Simulation summary

Formula & Space group & Case & Method & Remark & Result \\
\hline
Ba4Ca3Mg & P4/mmm & neutral Ca vacancy (12-fold site), 32-atom cell, μi = μi(pure element) & GGA-PBEsol & - & formation enthalpy 0.8 eV \\
Pd9Ni2Te & P4/mmm & Mn on the Pd site (site 2 of 4), site fraction 1/18 & SOGGA11 & doubtful: it includes the strain energy of another functional's geometry & energy of substitution -0.9 eV \\